Computed values

At the binary-encounter-Bethe (BEB) theory on G0W0 levels//ωB97X-D3(BJ) level, gaseous Sb(NMe2)2 (name: bis(dimethylamido)antimony) (remark: not checked against measurements) shows a total electron-impact ionization cross section at 8 eV of 0.339 Å², a total electron-impact ionization cross section at 10 eV of 1.28 Å², a total electron-impact ionization cross section at 12 eV of 2.54 Å², a total electron-impact ionization cross section at 15 eV of 4.91 Å², a total electron-impact ionization cross section at 20 eV of 9.91 Å² and a total electron-impact ionization cross section at 30 eV of 16.8 Å².
At the PW6B95-D3(BJ)//ωB97X-D3(BJ) level, the gas-phase ligand exchange Cu(P(CH3)3)(acac) + Zn(C2H5)2 → Cu(P(CH3)3)(C2H5) + Zn(C2H5)(acac) (acac: acetylacetonate) (remark: not checked against measurements) shows a molar reaction enthalpy Δ<sub>r</sub>H at T = 298 K of 6.8 kJ mol⁻¹.
At the r²SCAN level, rock salt AlN with Be on 4.17% of the cation sites and Ti on 4.17% of the cation sites (stress-free, one quasi-random Al44Be2Ti2N48 cell) (remark: the same calculation in r2SCAN+rVV10 missed its lab check) shows a relative energy with respect to the wurtzite phase of 328.5 meV per formula unit.
According to r2SCAN + one-dimensional multiphonon theory with HSE06 coupling, a vacancy on the Sc sublattice (V<sub>Sc</sub>) in bixbyite O<sub>3</sub>Sc<sub>2</sub> (on the Sc site with 6 O neighbours at a mean 2.12 Å, net spin 1 μB at charge 0 and 0 μB at charge -1) (remark: one charge is never the lowest (negative U); from an extrapolated curve; near or past the s-wave limit, so it only shows fast capture; such values missed their lab check badly, and real capture can be far faster) has a direct nonradiative multiphonon hole capture cross section at T = 300 K, initial charge state -1 of 8.7e-14 cm².
According to r2SCAN+rVV10//rev-vdW-DF2, BOC(CH<sub>3</sub>)(CHC(CH<sub>3</sub>)(O)) adsorbed on the Mo (111) facet (remark: the same calculation in rev-vdW-DF2 missed its lab check) has a ΔE<sub>f</sub> [BH<sub>3</sub>(g)/H<sub>2</sub>O(g)/CH<sub>4</sub>(g)/H<sub>2</sub>(g) reference] of 1.54 eV.
At the LDA on PBEsol geometries level, the amorphous phase of Ru<sub>54</sub>W<sub>36</sub>N<sub>10</sub> (melt-quenched) (remark: not fully relaxed; a learned potential made the glass) shows a DOS(E<sub>F</sub>) of 0.77 states/(eV atom).
According to optB88-vdW//rev-vdW-DF2, Al(hfac)I2 adsorbed on Al/Cu-terminated θ-CuAl2(101) (hfac: hexafluoroacetylacetonate) (remark: the same calculation in rev-vdW-DF2 missed its lab check; some starts fell apart, so it may be short-lived) has a surface binding energy of the adsorbate, E<sub>b</sub> (negative if bound) of -2.06 eV and a ΔE<sub>f</sub> relative to Al(s), HI(g), H<sub>2</sub>O(g), CH<sub>4</sub>(g), HF(g) and H<sub>2</sub>(g) of 3.51 eV.
According to harmonic transition-state theory on optB88-vdW//rev-vdW-DF2, the reaction Ru(EtCp)2* → Ru(cyclo[C(CH2CH3)CCHCHCH])(EtCp)* + H* on Ru(10-15) precovered with 5.9 CO per nm² (1.69 nm² cell) (remark: the same calculation in rev-vdW-DF2 missed its lab check on clean surfaces' barriers; the barrier may be too low, as DFT didn't follow the whole path; any barrier to entering the layer is left out; may be too fast, as any rise to the separated fragments isn't counted) has a common logarithm of the reaction probability per surface collision from the gas phase at 300 °C, layer blocking not included of 0.0.
At the DLPNO-CCSD(T)/CBS//B3LYP-D4 plus ωB97M-V/SMD solvation level, the solution-phase reaction CH<sub>3</sub>C(O)OOH + Si(OH)<sub>3</sub>(SiH<sub>2</sub>SiH<sub>3</sub>) → CH<sub>3</sub>COOH + Si(OH)<sub>3</sub>(OSiH<sub>2</sub>SiH<sub>3</sub>) (solvent: water) (undissociated molecules at 1 mol/L in pure water, no explicit solvent) (remark: checked against only a few measurements) shows a ΔG of reaction (25 °C) of -544.6 kJ mol⁻¹.
According to r2SCAN on HSE06 geometries, a Mg substitutional on B complexed with an O substitutional on N (Mg<sub>B</sub>–O<sub>N</sub>) in hexagonal BN (at the measured lattice, charge -1, spin 1/2, about Cs symmetry, nucleus: Mg with 3 N at 1.92 to 2.29 Å and 1 O at 2.01 Å, part of the defect, 2.39 Å from the atom with the most spin) (remark: the isotropic part lacks core polarization) has an isotropic HFCC of magnesium-25 of -46.6 MHz and an anisotropic ²⁵Mg hyperfine coupling constant b (A∥ = a + 2b) of -4.02 MHz.
According to HSE06, a B substitutional on Al complexed with a S substitutional on N (B<sub>Al</sub>–S<sub>N</sub>) in wurtzite AlN (charge 0, spin 1/2, about Cs symmetry, nucleus: S with 3 Al at 2.18 to 2.21 Å, part of the defect, 2.52 Å from the atom with the most spin) (remark: this charge is never the stable one) has a ³³S quadrupolar coupling constant C<sub>Q</sub> of 6.54 MHz, a η<sub>Q</sub> of 0.24, an integrated spin magnetization in the atom's Voronoi volume of 0.015 electrons, a N<sub>p</sub>↑ − N<sub>p</sub>↓ in the atom's PAW sphere of -0.001 electrons and a d-projected spin magnetization within the atom's PAW sphere of 0.004 electrons.
According to HSE06 ΔSCF on r2SCAN geometries, a Sn substitutional on Hf complexed with a vacancy on the O sublattice (Sn<sub>Hf</sub>–V<sub>O</sub>) in monoclinic HfO<sub>2</sub> [P2<sub>1</sub>/c] (charge -2, on the O site with 3 Hf at 2.04 to 2.14 Å, atom: O with 2 Hf at 1.98 to 2.08 Å and 1 Sn at 2.16 Å, 2.2 Å from the defect) (remark: such values missed their lab check) has a ΔE<sub>B</sub>(O 1s) relative to the same site in the perfect lattice of -0.97 eV and an O 1s core-level binding energy shift relative to the average over O sites in the perfect crystal of -1.23 eV.